Calculated properties

When oxygen vacancy near the HfO2/GaN(0001) interface (2.5 Å into the amorphous HfO2 from interface 1, the Ga face, (0001), of GaN against HfO2, at a site bonded to 3 Hf) is calculated with r²SCAN (remark: one site in one model; one charge is only metastable; the defect moves or rebonds away from this site; a lower structure may be missing; the same calculation in HSE06 missed its lab check), the defect transition level (+2/0) above EV of GaN is 2.74 eV.
We ran r²SCAN+rVV10 on a 5-atom Rh cluster on TiN(111), with a full layer of O in the places of the next N, and H on one O in three (lowest flat-lying form) (remark: its magnetic state differs between methods; an idealized termination; the flat form isn't level) and found that its shortest Rh-Rh distance in the cluster is 2.44 Å, its nearest-neighbor distance to a surface O atom is 2.02 Å, its Q_Bader of the cluster is 0.49 e, its net spin magnetisation of the cluster by Hirshfeld partitioning is 7.2 μ_B and its cluster–support adhesion energy, E_adh (gas-phase cluster fixed in the adsorbed geometry as reference, positive for binding) is 3.27 eV.
We ran CCSD(T)//ωB97X-D3(BJ) on the gas-phase ion-pair formation e⁻ + GeN → Ge⁻ + N⁺ + e⁻ (parent molecule: germanium mononitride) (remark: not checked against measurements) and found that its Eth (thermochemical, 0 K) is 16.66 eV.
When the reaction OH* → H* + O* on Co/Si-terminated CoSi(100) precovered with 15.4 Si per nm² (1.17 nm² cell) is calculated with harmonic transition-state theory on RPBE//rev-vdW-DF2 (remark: the surface itself rearranges; the layer rearranges into a higher form than its reference, and a lower one may exist; the barrier may be too high, as the path starts above the reactants' lowest state), the log10 of the reverse reaction rate per site in s⁻¹ at unit coverages and 300 °C is -3.5.
We ran rev-vdW-DF2 on a 4-layer stack of InSe in AbbA BccB AbbA BccB stacking (sites lettered from the bottom, anions in capitals) (remark: not checked against measurements) and found that its lattice constant a (taken from the isolated layer and kept fixed) is 4.035 Å, its interlayer binding energy per van der Waals gap is 15.87 meV Å⁻², its potential step (top vacuum minus bottom vacuum) is -7.7 mV and its out-of-plane dipole moment per unit area P_2D (positive upward) is -0.068 pC/m.
We ran HSE06 on r²SCAN geometries on an H atom (neighbours In at 1.89 Å (which has 5 O), In at 1.94 Å (4 O); nearest O at 2.62 and 2.94 Å) at an O vacancy holding two H (charge 0; as two H on metals; the missing O was bonded to 2 In and 2 Zn; nearest metals In at 2.2 Å, In at 2.2 Å, Zn at 2.6 Å, Zn at 3.1 Å and In at 3.7 Å) in In-Ga-Zn oxide (amorphous, 2:1:2 metal atomic ratio) (remark: such values missed their lab check, which had only other elements; a learned potential made the glass) and found that its ²H C_Q is 0.066 MHz and its asymmetry ηQ of the quadrupole coupling tensor is 0.10.
We ran transition-state theory on ωB97M-V//r²SCAN+rVV10 on the reaction BuSH → SBu* + H* (by S-H scission, opening one of the surface's Si-Ge bonds; BuSH = butanethiol) on Si0.5Ge0.5(100)-2×1 surface with one hydrogen atom bonded to each end of every dimer (1.22 nm² cell, gas at 10 Pa) (remark: r2SCAN+rVV10 missed its lab check on sticking probabilities; a higher saddle may lie on the way; one random arrangement of the alloy; the saddle covers only part of the step) and found that its activation energy of the reaction from the adsorbed state, from the local Arrhenius slope at 250 °C is 1.28 eV, its log10 of the forward rate constant from the adsorbed state (s⁻¹) at 250 °C is -0.8, its common logarithm of the rate coefficient for the reverse process (per second) at 250 °C is -3.1 and its log10(forward TOF / s⁻¹) at 250 °C, without the back reaction is -9.4.
When interstitial H in amorphous In-Ga-Zn-O with an In:Ga:Zn atomic ratio of 3:2:1 (charge +1, as a hydroxyl whose O is bonded to Zn at 1.98 Å, In at 2.11 Å, Zn at 2.26 Å, with the next O 1.55 Å from H) is calculated with r²SCAN (remark: a learned potential made the glass; this method's wavenumbers just missed their lab check), the ω(O-H), harmonic stretch is 2690 cm⁻¹, the O–H bond length is 1.019 Å and the Bader charge of H is 0.64 e.
When decomposition of adsorbed CH3C(C)CHCCH2 to adsorbed CH3C(C)CH and adsorbed CH2C on the Ru(0001) surface is calculated with harmonic transition-state theory on RPBE//rev-vdW-DF2, the log10 of the rate constant of the forward reaction in s⁻¹ at 200 °C is 6.3, the log10 of the rate constant of the forward reaction in s⁻¹ at 300 °C is 7.6, the log10 of the rate constant of the forward reaction in s⁻¹ at 400 °C is 8.4 and the log10 of the reverse reaction rate per site in s⁻¹ at unit coverages and 300 °C is 4.9.
When the 11 O atoms (those within 4 Å of the defect) at interstitial H (charge -1; as H on metal; nearest metals Ga at 1.5 Å, In at 3.0 Å, Ga at 3.2 Å, Ga at 3.4 Å and Ga at 3.5 Å) in amorphous InGaZnO4 of low density (4.75 g/cm³) is calculated with r²SCAN (remark: not checked against measurements; a learned potential made the glass; usually not the lowest form at this charge; without the cell's charged background, about 0.2 eV higher per unit of positive charge), the site-averaged initial-state O 1s CLBE shift relative to the same sites without the defect is -0.09 eV.
We ran HSE06 on one Cl atom replacing one O atom in amorphous In-Zn oxide (In:Zn atomic ratio 1:3) (mean over sites) (remark: a learned potential made the glass; not checked against measurements) and found that its reaction energy Er for occupying the vacant O site from ½Cl2 (charge state going from 0 to +1, electron chemical potential at the CBM, negative if downhill) is -1.88 eV and its reaction energy Er for occupying the vacant O site from ½Cl2 (charge state going from +2 to +1, electron chemical potential at the CBM, negative if downhill) is -1.28 eV.
When the band of the Si-H stretch of SiH bonded to three Si (2 modes per cell) at the reacting site after the step H* + H* → H2(g) (with one atom from each of two neighbouring top atoms that aren't dimerised (SiH-H and SiH-H); each site atom also has an outer H) on H-passivated Si(001)-2×1 (2.4 nm² cell) is calculated with GGA-PBEsol (remark: not checked against measurements; the product may have lower forms; rough, from few k-points), the IR intensity per cell summed over both in-plane directions is 37 km/mol.
We ran ωB97M-V//ωB97X-D3(BJ) on the dissociation of gaseous Se(CF3)Cl⁻ into SeCl⁻ and CF3 (remark: not checked against measurements) and found that its fragmentation energy at 0 K is 2.22 eV.
We ran PBE0-D3(BJ)//ωB97X-D3(BJ) on gaseous MnO(OH)2⁺ (triplet, cation of: dihydroxooxomanganese) (remark: the singlet is spin-contaminated, so the true gap is probably about twice this; a ground state's spin is unsure) and found that its triplet-to-singlet electronic energy change is 0.42 eV.
When a substitutional germanium impurity at the aluminum site (Ge_Al) in B3 AlSb (charge +1, no free-carrier scattering) is calculated with r²SCAN + T-matrix and Boltzmann transport (remark: this method missed its lab check on dopants that give free carriers; the defect's scattering is probably a little low), the defect density required to reduce the lattice thermal conductivity by 10% at 300 K is 1.8e+19 cm^-3 and the defect density required to reduce the lattice thermal conductivity by 50% at 300 K is 2.7e+20 cm^-3.
When a free pair of neutral sodium and barium atoms (lowest electronic state found, relative to the separate atoms) is calculated with scalar-relativistic Hartree-Fock (remark: not checked against measurements), the pair interaction energy at an interatomic distance of 1.8 Å is 9.637 eV, the pair interaction energy at an interatomic distance of 2 Å is 5.681 eV, the pair interaction energy at an interatomic distance of 2.2 Å is 3.564 eV, the pair interaction energy at an interatomic distance of 2.4 Å is 2.361 eV, the pair interaction energy at an interatomic distance of 2.6 Å is 1.618 eV and the pair interaction energy at an interatomic distance of 2.8 Å is 1.129 eV.
When Si3H8* → SiH3SiH2* + SiH3* on Ni/Si-terminated NiSi(111) is calculated with harmonic transition-state theory on rev-vdW-DF2 (remark: this method missed its lab check on barriers), the log10 of the rate constant of the forward reaction in s⁻¹ at 200 °C is 6.1, the log10 of the rate constant of the forward reaction in s⁻¹ at 300 °C is 6.9, the log10 of the rate constant of the forward reaction in s⁻¹ at 400 °C is 7.5, the log10 of the reverse reaction rate per site in s⁻¹ at unit coverages and 300 °C is -5.4 and the log10 γ at 300 °C, γ = reaction probability per gas-surface collision is -4.6.
We ran ωB97M-V/SMD//B3LYP-D4 on the first transition state in the aqueous cleavage of the Sn-O bond of Sn(CH3)(OH)2-OSn(OH)2CH3 (a cluster model of a tin-oxo resist) by HF2⁻ with NH4⁺ (3 further explicit waters, etchant at 1 mol/L, its parts already together, a path on which the metal first binds the new group; at this point: Sn-F forms) and found that its Sn-O Wiberg bond order (bond to the leaving group) is 0.67, its IAO charge on the central Sn atom is 1.85 e, its leaving O atom charge (IAO) is -1.01 e and its Wiberg bond order (WBO) of the forming tin–fluorine bond is 0.04.
We ran r²SCAN+rVV10 on polar orthorhombic (Pca21) HfO2 with Al on 6.25% of the cation sites and F on 3.12% of the anion sites (stress-free, one quasi-random Hf30Al2O62F2 cell, lowest unconstrained path found for polarization reversal in 32 formula units) and found that its average volume per cation in the transition-state structure is 33.08 Å^3 and its computed electronic band gap (at the transition state) is 5.02 eV.
We ran scalar-relativistic r²SCAN on a free pair of neutral lutetium and tungsten atoms (lowest electronic state found) and found that its ΔE from the lowest to the next-lowest electronic configuration found at R = 1.5 Å is 0.93 eV, its ΔE from the lowest to the next-lowest electronic configuration found at R = 1.6 Å is 0.28 eV, its ΔE from the lowest to the next-lowest electronic configuration found at R = 1.8 Å is 0.57 eV, its ΔE from the lowest to the next-lowest electronic configuration found at R = 2 Å is 0.72 eV and its ΔE from the lowest to the next-lowest electronic configuration found at R = 2.2 Å is 0.27 eV.
When an O atom (bonded to 3 Ga; 3.44 Å from the defect) at an O vacancy (charge +2; the missing O was bonded to 1 In and 2 Ga; nearest metals Ga at 1.7 Å, Ga at 2.1 Å, In at 2.8 Å, Zn at 3.0 Å and Ga at 3.4 Å) in In-Ga-Zn oxide (amorphous, 1:4:1 metal atomic ratio) is calculated with HSE06 on r²SCAN geometries (remark: such values missed their lab check; a learned potential made the glass), the C_Q (e²qQ/h) of ¹⁷O is 6.43 MHz.
When Si–O bond cleavage in Si(OSiH3)F2-OSiH3 (SiO2 cluster model) by OH⁻ and N(CH3)4⁺ in aqueous solution (3 further explicit waters, etchant at 1 mol/L, its parts already together, associative path) is calculated with r²SCAN-D4/SMD//B3LYP-D4 (remark: this method missed its lab check), the ΔG‡ at 25 °C (maximum rise in G from the reactants or any prior minimum) is 56.1 kJ mol⁻¹ and the common logarithm of the transition-state theory (TST) rate per bond per second with 1 molar pre-associated etchant at 25 °C is 3.0.
When P substituting for W at the coincidence interface of tetragonal WSi2(110) with Si-terminated 3C-SiC(111) (one solute atom per 0.71 nm², matched at 4:9 surface cells, rotated by 0.2°, SiC strained by -1.7% and -2.5%) is calculated with GGA-PBEsol (remark: not checked against measurements; an idealized interface, with no sites tried inside the SiC), the segregation energy at the most stable site, relative to a substitutional site in bulk WSi2 (negative = favorable segregation) is -2.76 eV.
We ran r²SCAN-D4/SMD//B3LYP-D4 on the aqueous reaction Si(OH)2(CH3)(OSiH3) + H2O2 → Si(OH)2(CH3)(OOH) + SiH3(OH) (undissociated molecules at 1 mol/L in pure water, no explicit solvent) (remark: checked against only a few measurements) and found that its reaction Gibbs energy ΔrG at 25 °C is 23.1 kJ mol⁻¹.
When the gas-phase dissociative electron attachment e⁻ + BMe2F → BMeF + CH3⁻ is calculated with ωB97M-V//ωB97X-D3(BJ) (remark: not checked against measurements), the Eth (thermochemical, 0 K) is 4.54 eV.
When an O vacancy (charge 0; 4.1 Å into the amorphous InGa3Zn2O8 from the interface; nearest its centre are In at 1.8 Å, In at 1.9 Å and O at 2.4 Å) in a stack of all-amorphous HfO2-on-InGa3Zn2O8 stack is calculated with PBEsol on HSE06 geometries (remark: atoms' shifts narrowly missed their lab check; one small model of the interface; includes a wider rearrangement of the stack), the defect-induced In 3d core-level binding-energy shift without final-state effects, for an individual atom 1.8 Å from the defect centre is 0.23 eV, the defect-induced In 3d core-level binding-energy shift without final-state effects, for an individual atom 1.9 Å from the defect centre is 0.24 eV, the defect-induced O 1s core-level binding-energy shift without final-state effects, for an individual atom 2.4 Å from the defect centre is 0.36 eV, the defect-induced Ga 2p core-level binding-energy shift without final-state effects, for an individual atom 2.5 Å from the defect centre is 0.30 eV, the defect-induced chemical shift of the oxygen 1s binding energy (initial state, one atom, 3rd highest value among 3 environments at 2.9 Å from the defect centre) is -0.57 eV and the initial-state ΔBE(O 1s) due to the defect (single atom, 2nd highest ΔBE of 3 site types 2.9 Å from defect center) is -0.14 eV.
We ran r²SCAN on α-In2Se3-like monolayer Ga2Se3 (at -1% biaxial strain, relaxed from a polar start, fourfold metal below and sixfold above) (remark: not checked against measurements) and found that its unit cell length a is 3.755 Å, its thickness measured from the bottom atomic plane to the top atomic plane is 6.32 Å, its height of the middle anion above the metals' mean is 0.358 Å, its out-of-plane dipole moment per unit area P_2D (positive upward) is -11.46 pC/m, its voltage of the top-side vacuum with respect to the bottom-side vacuum is -1.295 V and its mean in-plane 2D stress (positive if tensile) is -1.43 N/m.
When the reaction O-H* + Ru(EtCp)2 → O-Ru(EtCp)* + EtCpH (Ru(EtCp)2 = bis(ethylcyclopentadienyl)ruthenium) at a full inhibitor layer of butanethiol (bound by BuSH + OH* → C4H9S* + H2O; 2.7 per nm²), less one molecule per cell, on non-crystalline TiO2 with 4.1 surface OH groups per square nanometer (1.46 nm² cell, gas at 10 Pa) is calculated with transition-state theory on optB88-vdW//r²SCAN+rVV10 (remark: not checked against measurements; one patch of a glass that a learned potential made; with estimated vibrations), the log10 of the forward rate constant from the adsorbed state (s⁻¹) at 250 °C is -6.0.
We ran ωB97M-V//PBE0-D3(BJ) on the gas-phase reaction BMe2(NEt2) → BHMe2 + EtN=CHMe (remark: not checked against measurements) and found that its enthalpy of reaction at 298 K is 208.9 kJ mol⁻¹, its Gibbs free energy change of the reaction at 298 K and 1 bar is 151 kJ mol⁻¹, its Gibbs free energy change of the reaction at 500 K and 1 bar is 111 kJ mol⁻¹ and its Gibbs free energy change of the reaction at 700 K and 1 bar is 71 kJ mol⁻¹.
We ran PBE0-D3(BJ)//ωB97X-D3(BJ) on electron ionization of gaseous Si(SiH3)F with neutral loss of SiF to leave SiH3⁺ and 2 free electrons (remark: not checked against measurements) and found that its Eth (thermochemical, 0 K) is 10.57 eV.
We ran B3LYP-D4/C-PCM on the third transition state in the aqueous cleavage of the Si-Si bond of SiH3-SiH3 (a cluster model of silicon) by OH⁻ (3 further explicit waters, etchant at 1 mol/L, associative path; at this point: H transfer) and found that its Si(central)–Si(leaving) bond length is 4.174 Å and its imaginary-mode frequency νi (magnitude) is 695 cm⁻¹.
We ran harmonic transition-state theory on RPBE//rev-vdW-DF2 on *MoCl5 → *MoCl4 + *Cl on Mo3Si(110) (Si-terminated) (remark: the saddle has no imaginary mode on a rigid slab; it probably has a faster way to split) and found that its log10 of the rate constant of the forward reaction in s⁻¹ at 200 °C is 10.0, its log10 of the rate constant of the forward reaction in s⁻¹ at 300 °C is 10.5, its log10 of the rate constant of the forward reaction in s⁻¹ at 400 °C is 10.8, its log10 of the reverse reaction rate per site in s⁻¹ at unit coverages and 300 °C is 7.4 and its log10 γ at 300 °C, γ = reaction probability per gas-surface collision is 0.0.